Computed values

r²SCAN on r²SCAN+rVV10 geometries run on hydrogenated amorphous silicon carbon nitride (SiCN:H) with 39 at.% H (model composition Si36N22C28H54), reaction Si-N + H2S → Si-SH + H-N of one molecule with one Si-N bond, at one 1.77 Å bond picked for a low transition state, with the attacked Si bonded to 2 N and 2 C, and the leaving N to 1 H and 2 Si at angles of 116° and 118° to the bond (remark: not checked against measurements; the glass is a bond-switching model) finished: energy of the molecule beside the bond before it reacts (relative to the free gas and the empty glass) = -0.16 eV